Calculations on ZrO2 (polar orthorhombic Pca2₁) doped with Sm on 6.25% of the cation sublattice and charge-balanced by vacancies on 1.56% of O sites (zero stress, one Zr30Sm2O63 special quasirandom structure (SQS)) with r2SCAN+rVV10 yield a mean net Bader charge of Sm of 2.19 e, a mean net Bader charge of Zr of 2.69 e and a mean net Bader charge of O of -1.35 e. Calculations on Sm-doped monoclinic Hf0.5Zr0.5O2 (P21/c) with Sm on 12.5% of cation sites and charge-compensating vacancies on 3.12% of O sites (zero stress, one Hf14Zr14Sm4O62 special quasirandom structure (SQS)) with r2SCAN+rVV10 yield a mean net Bader charge of Sm of 2.20 e, a mean net Bader charge of Hf of 2.71 e, a mean net Bader charge of Zr of 2.67 e and a mean net Bader charge of O of -1.36 e. Calculations on samarium-doped tetragonal Hf0.5Zr0.5O2 (space group P42/nmc) with Sm on 6.25% of its cation sites and compensating vacancies on 1.56% of its O sites (zero stress, one Hf15Zr15Sm2O63 special quasirandom structure (SQS)) with r2SCAN+rVV10 (remark: the tetragonal cell is distorted, and is tetragonal only on average) yield a mean net Bader charge of Sm of 2.22 e, a mean net Bader charge of Hf of 2.73 e, a mean net Bader charge of Zr of 2.70 e and a mean net Bader charge of O of -1.36 e.